Calculated properties

formula	symmetry	system	theory	remark	result
ordered Cd0.25Hg0.75S	P-43m	-	PBEsol	-	formation energy -0.33 eV/atom
AuZr4As	P4/mcc	-	OFR2	-	theoretical band gap 0.00 eV
SnHgCu2S4(110) surface	Pmn21	10.1 Å thick film	HSE06	doubtful: it includes the strain energy of another functional's geometry	surface energy 0.19 J/m2
LiVSe2	R3m	(11-20) surface, 6.7 Å film	r²SCAN	-	ionization energy 5.15 eV
Zn7Ta6(10-11) surface	R-3m	8.5 Å thick film	HISS	-	theoretical band gap 0.00 eV
Ta2Zn3O8	C2/c	Zr atom occupying a Ta lattice site, on 1 of 4 sublattice sites	optB86b-vdW	doubtful: the moment doesn't fit the electron count, so bands are partly filled on this k-mesh	net spin moment of the cell 0.884 μB; largest spin moment on one atom 0.113 μB
Cu3Ni3S8	R-3m	Au atom occupying a Cu lattice site (6-fold site), on 1 of 6 sublattice sites	PBEsol	-	substitution energy 0.64 eV
SnInAu	F-43m	-	r²SCAN	-	lattice constant a 6.652 Å; density 9.715 g/cm³; mean distance to the nearest neighbour 2.880 Å; mean distance from Au to its 8 nearest neighbours 2.880 Å